VPd3 (Pm-3m); WC (remark: not the ground state; doubtful); magnetic moment 0.31 μ_B/atom
Ni<sub>2</sub>Ru<sub>2</sub>GeSi (P4mm), same cell size and shape as Pt<sub>2</sub>Ni<sub>2</sub>GeSi; rev-vdW-DF2; magnetic moment 0.27 μ_B/atom
Ga<sub>3</sub>VZr<sub>2</sub> (R-3m); WC; magnetic moment 0.07 μ_B/atom
TiFe2Cr (P4/mmm); DFT (r2SCAN) (remark: doubtful); magnetic moment 0.66 μ_B/atom